Simulation summary

An unsupported 1.49-nm-thick nanosheet with (001) faces, made of TiSi<sub>2</sub> (titanium disilicide) [Fddd] (a < b < c, 7 atomic layers thick) was studied in r2SCAN, where its density of states at the Fermi level equals 0.376 states/(eV atom).